Crystal & System & Theory & Remark & Result \\
\hline
amorphous In2O3 & In atom (bonded to 6 O; 3.02 Å from the defect) at interstitial H (charge -1; as a hydroxyl; nearest metals In at 2.5 Å, In at 2.6 Å, In at 2.8 Å, In at 2.8 Å and In at 3.0 Å) & LAK on r2SCAN geometries & such values missed their lab check, which had only other elements; a learned potential made the glass; it may ionize in a larger cell; metals trap two of the electrons, and in HSE06 such forms are almost never as stable as charge +1; includes a lasting rearrangement of the glass & quadrupole coupling C_Q of ¹¹⁵In -234 MHz \\
amorphous indium-gallium oxide (1:2 In:Ga) & In atom (with a share of the trapped electrons; neighbours O at 2.15, 2.21, 2.22 and 2.33 Å; nearest metal Ga at 2.58 Å; 1.54 Å from the defect) at an O vacancy with one H 3.6 Å away (charge -1; as H on metal; the missing O was bonded to 1 In and 2 Ga; the metals nearest to the vacant site are In at 1.5 Å, Ga at 1.7 Å, In at 2.5 Å, Ga at 3.0 Å and Ga at 3.3 Å) & DFT-r2SCAN & such values missed their lab check, which had only other elements; a learned potential made the glass; metals trap two of the electrons, and in HSE06 such forms are almost never as stable as charge +1; the sign means little, as η is near 1 & quadrupole coupling C_Q of ¹¹⁵In -290 MHz; field-gradient asymmetry η 0.95 \\
In-Ga-Zn oxide (amorphous, 3:1:1 metal atomic ratio) & In atom (bonded to 5 O; 3.84 Å from the defect) at an O vacancy holding one H (charge -1; as H on metal; the missing O was bonded to 2 In and 2 Zn; nearest metals Zn at 1.7 Å, In at 1.9 Å, Zn at 2.2 Å, In at 2.4 Å and Zn at 3.3 Å) & DFT-r2SCAN & such values missed their lab check, which had only other elements; a learned potential made the glass; it may ionize in a larger cell; metals trap two of the electrons, and in HSE06 such forms are almost never as stable as charge +1 & quadrupole coupling C_Q of ¹¹⁵In 180 MHz; field-gradient asymmetry η 0.34 \\
amorphous indium-zinc oxide (2:1 In:Zn) & In atom (bonded to 6 O; 2.80 Å from the defect) at an O vacancy with one H 2.5 Å away (charge -1; as H on metal; the missing O was bonded to 4 In; the metals nearest to the vacant site are In at 1.6 Å, In at 1.9 Å, In at 2.4 Å, In at 2.6 Å and Zn at 3.6 Å) & HSE06 on r2SCAN geometries & such values missed their lab check, which had only other elements; a learned potential made the glass; it may ionize in a larger cell; metals trap two of the electrons, and in HSE06 such forms are almost never as stable as charge +1 & quadrupole coupling C_Q of ¹¹⁵In -171 MHz \\
amorphous indium-gallium oxide (2:1 In:Ga) & In atom (bonded to 6 O at 2.10 to 2.33 Å), defect-free, quenched sample 6 & DFT-r2SCAN & such values missed their lab check, which had only other elements; a learned potential made the glass & quadrupole coupling C_Q of ¹¹⁵In 143 MHz; field-gradient asymmetry η 0.81 \\
amorphous InGaZnO4 & In atom (bonded to 5 O; 2.64 Å from the defect) at an O vacancy holding two H (charge 0; as one H on metal and a hydroxyl; the missing O was bonded to 3 In; nearest metals In at 2.0 Å, In at 2.2 Å, In at 2.3 Å, Zn at 3.0 Å and In at 3.2 Å) & DFT-r2SCAN & such values missed their lab check, which had only other elements; a learned potential made the glass; includes a lasting rearrangement of the glass & quadrupole coupling C_Q of ¹¹⁵In -206 MHz; field-gradient asymmetry η 0.80 \\
amorphous In-Zn oxide (In:Zn = 5:1) & In atom (bonded to 5 O; 2.90 Å from the defect) at interstitial H (charge -1; as a hydroxyl; nearest metals Zn at 2.5 Å, In at 2.6 Å, In at 2.9 Å, In at 2.9 Å and In at 3.0 Å) & LAK on r2SCAN geometries & such values missed their lab check, which had only other elements; a learned potential made the glass; it may ionize in a larger cell; metals trap two of the electrons, and in HSE06 such forms are almost never as stable as charge +1 & quadrupole coupling C_Q of ¹¹⁵In 125 MHz \\
amorphous indium-gallium oxide (3:1 In:Ga) & In atom (bonded to 5 O at 2.08 to 2.28 Å), defect-free, quenched sample 5 & HSE06 on r2SCAN geometries & such values missed their lab check, which had only other elements; a learned potential made the glass & quadrupole coupling C_Q of ¹¹⁵In 148 MHz \\
In-Ga-Zn oxide (amorphous, 4:1:1 metal atomic ratio) & In atom (bonded to 5 O; 3.15 Å from the defect) at interstitial H (charge -1; as H on metal; nearest metals Ga at 1.6 Å, In at 2.8 Å, In at 3.1 Å, In at 3.3 Å and Ga at 3.3 Å) & LAK on r2SCAN geometries & such values missed their lab check, which had only other elements; a learned potential made the glass; usually not the lowest form at this charge; the sign means little, as η is near 1 & quadrupole coupling C_Q of ¹¹⁵In -170 MHz \\
amorphous indium-zinc oxide (1:2 In:Zn) & In atom (bonded to 4 O; 3.87 Å from the defect) at an O vacancy with one H 2.4 Å away (charge -1; as H on metal; the missing O was bonded to 2 In and 2 Zn; the metals nearest to the vacant site are In at 1.8 Å, Zn at 2.2 Å, In at 2.4 Å, Zn at 2.4 Å and Zn at 3.5 Å) & LAK on r2SCAN geometries & such values missed their lab check, which had only other elements; a learned potential made the glass; it may ionize in a larger cell; metals trap two of the electrons, and in HSE06 such forms are almost never as stable as charge +1 & quadrupole coupling C_Q of ¹¹⁵In 235 MHz \\
amorphous indium-gallium oxide (1:1 In:Ga) & In atom (bonded to 5 O at 2.05 to 2.28 Å), defect-free, quenched sample 8 & HSE06 on r2SCAN geometries & such values missed their lab check, which had only other elements; a learned potential made the glass & quadrupole coupling C_Q of ¹¹⁵In 333 MHz \\
amorphous indium-zinc oxide (1:1 In:Zn) & In atom (bonded to 5 O at 2.06 to 2.31 Å), defect-free, quenched sample 5 & HSE06 on r2SCAN geometries & such values missed their lab check, which had only other elements; a learned potential made the glass; the sign means little, as η is near 1 & quadrupole coupling C_Q of ¹¹⁵In 151 MHz \\
amorphous In-Ga-Zn oxide (In:Ga:Zn = 10:1:1) & In atom (bonded to 6 O; 2.64 Å from the defect) at interstitial H (charge +1; as a hydroxyl; nearest metals In at 2.4 Å, In at 2.6 Å, In at 2.7 Å, In at 2.8 Å and In at 3.1 Å) & HSE06 on r2SCAN geometries & such values missed their lab check, which had only other elements; a learned potential made the glass & quadrupole coupling C_Q of ¹¹⁵In 192 MHz \\
In-Ga-Zn oxide (amorphous, 2:3:1 metal atomic ratio) & In atom (with a share of the trapped electrons; neighbours O at 2.12, 2.19, 2.23 and 2.45 Å; nearest metal In at 2.75 Å; 2.91 Å from the defect) at interstitial H (charge -1; as a hydroxyl; nearest metals Ga at 2.5 Å, In at 2.7 Å, Ga at 2.9 Å, In at 2.9 Å and Ga at 3.1 Å) & HSE06 on r2SCAN geometries & such values missed their lab check, which had only other elements; a learned potential made the glass; metals trap two of the electrons, and in HSE06 such forms are almost never as stable as charge +1 & quadrupole coupling C_Q of ¹¹⁵In -418 MHz; field-gradient asymmetry η 0.43 \\
In-Ga-Zn oxide (amorphous, 3:2:1 metal atomic ratio) & In atom (bonded to 6 O; 3.40 Å from the defect) at an O vacancy holding one H (charge -1; as H on metal; the missing O was bonded to 2 In and 2 Ga; nearest metals Ga at 1.6 Å, Ga at 1.7 Å, In at 2.5 Å, In at 2.9 Å and In at 3.5 Å) & HSE06 on r2SCAN geometries & such values missed their lab check, which had only other elements; a learned potential made the glass; metals trap two of the electrons, and in HSE06 such forms are almost never as stable as charge +1; includes a lasting rearrangement of the glass & quadrupole coupling C_Q of ¹¹⁵In -150 MHz \\
In-Ga-Zn oxide (amorphous, 1:4:1 metal atomic ratio) & In atom (bonded to 5 O; 2.68 Å from the defect) at interstitial H (charge +1; as a hydroxyl; nearest metals Zn at 2.4 Å, In at 2.7 Å, In at 2.8 Å, Zn at 2.9 Å and Ga at 3.2 Å) & DFT-r2SCAN & such values missed their lab check, which had only other elements; a learned potential made the glass & quadrupole coupling C_Q of ¹¹⁵In 278 MHz; field-gradient asymmetry η 0.73 \\